Within PBEsol, In₃BiO₇ (#63) is found to have a density of states within about 0.4 eV of the Fermi level of 0.221 states/eV per atom.